{"compound": "LiBi", "space_group": "Pnma", "method": "r²SCAN+rVV10", "formation energy per atom [eV atom⁻¹]": -0.36}
{"compound": "LiBrO₃·H₂O", "space_group": "P1, No. 1", "method": "rev-vdW-DF2", "formation energy per atom [eV atom⁻¹]": -0.81}